DFT results

* La3Ge3Cl2 (space group #12), (001) facet, terminated by Ge over Cl: r²SCAN+rVV10 γ_surf 0.72 J/m^2
* Rb2TeSe2 (space group #36), (110) facet, terminated by Rb over Se and Te, from the bulk band edges: r²SCAN+rVV10 E_vac − E_CBM 3.06 eV